GeSi5C2 (Pmm2), neutral Si vacancy (site 5 of 5), 32-atom cell | GFN1-xTB (tight binding) | density of states within about 0.4 eV of the Fermi level: 0.260 states/eV per atom